DFT results

[r²SCAN+rVV10] bare Ta(110), Cl atom (bonded to 3 Ta of the surface; one of 3 alike) of reacted WCl5 (split into ClW (on Ta) and 4 × Cl (on Ta)), coverage 0.81 per nm² (remark: other products may be lower): shortest bond length Cl-Ta (to the surface) = 2.52 Å, longest bond length Cl-Ta (to the surface) = 2.60 Å, height above the adsorbate-free surface's top heavy atom = 2.0 Å